Ba$_{4}$CaZn (space group P4/mmm) by PET-OMat-S (machine-learned potential) → atomic volume 50.3 Å3/atom
Sr$_{2}$Pd (space group I4/mmm), Li at the Pd position ($\mathrm{Li_{Pd}}$), substitution level 1/9 by PBEsol → density of states within about 0.4 eV of the Fermi energy 0.719 states/eV per atom